RbGeVCl6 in P312, He_i⁰, cell size N_atoms = 27 / DFT (PBEsol) / net spin moment of the cell 6 μB / largest spin moment on one atom 1.862 μB
InAl3P2As2 in P3m1, S_P (next to 1 Al and 3 In), 1/18 substitution / MACE-MPA-0 (machine-learned potential) / substitution energy -0.61 eV
Fe7B3 in P63mc, neutral C interstitial, 40-atom cell / DFT (PBEsol) / density of states within about 0.4 eV of the Fermi level 0.839 states/eV per atom / spin polarisation near the Fermi level -16.47 % / net spin moment of the cell 45.93 μB / largest spin moment on one atom 1.883 μB
Sr3Pd2Al9 in Immm, Sn_Al (4-fold site), Sn doping level: 11.1% / r2SCAN+D3(BJ)-ATM+SOC / density of states within about 0.4 eV of the Fermi level 0.373 states/eV per atom
Na6CdGe2(010) in C2/m, 7.8 Å thin film / vdW-DF-cx / work function 2.45 eV
TaNbWMo, (110) slab, film thickness ~9 Å / WC / density of states within about 0.2 eV of the Fermi level 0.878 states/eV per atom
NiTa2Se6, Br substituting for Se (site 2 of 3) in a sheet, 1 in 18 / hybrid DFT (HSE06) / density of states within about 0.4 eV of the Fermi level 0.122 states/eV per atom
TaNiGa(10-10) in P-62m, 10.9 Å thin film / r2SCAN+rVV10 / density of states within about 0.2 eV of the Fermi level 0.748 states/eV per atom
Y4GeBiTe2 in P2/m / hybrid DFT (HSE06) / calculated band gap 0.00 eV
Ta3RhPt2 in P4/mmm / PBEsol+DMFT / largest lasting moment of a d shell in the paramagnet 0.055 μB / largest instantaneous moment of a d shell 1.263 μB / mass enhancement of the quasiparticles 1.011
ScIn3Al3N7 in Cm / DFT (PBEsol) / volume 12.9 Å³/atom
TiCoAgAl in P4mm, (110) surface, 4.0 Å film / hybrid DFT (HSE06) (remark: doubtful) / density of states within about 0.2 eV of the Fermi level 0.645 states/eV per atom
SrAgCu(11-20) in P-6m2, 13.4 Å thin film / DFT (r2SCAN) / work function 3.15 eV
In2ZrSe3 in P21/m, S_Se (3-fold site), 1/12 substitution / rVV10 / substitution energy -0.56 eV
antifluorite lithia, Mn_Li, 1/32 substitution / DFT (PBEsol) / largest spin moment on one atom 3.471 μB
Mg2Cd2Se3Te in C2, Ga_Cd, 1/8 substitution / DFT (PBEsol) / calculated widest gap near the Fermi level 1.135 eV / calculated gap between filled and empty levels 0.000 eV